* 4H-SiC (P6<sub>3</sub>mc), vacancy-Al pair (Vac<sub>C</sub>–Al<sub>Si</sub>), 4H polytype, charge -2, spin 1/2, on the hexagonal site of Si and the quasi-cubic site of C, about Cs symmetry, nucleus: Si with 3 C at 1.90 to 1.94 Å, with the most spin, mean of 2 alike: r2SCAN on HSE06 geometries (remark: the isotropic part lacks core polarization) isotropic ²⁹Si hyperfine coupling a -358 MHz, axial ²⁹Si hyperfine coupling b (A∥ = a + 2b) -30.3 MHz
* diamond cubic Si (Fd-3m), Al on Si's site next to S on Si's site, charge 0, spin 1/2, about Cs symmetry, nucleus: Si with 4 Si at 2.35 to 2.36 Å, 3.65 Å from the atom with the most spin, mean of 2 alike: PBEsol on HSE06 geometries (remark: the isotropic part lacks core polarization) isotropic ²⁹Si hyperfine coupling a -24.7 MHz, axial ²⁹Si hyperfine coupling b (A∥ = a + 2b) -1.52 MHz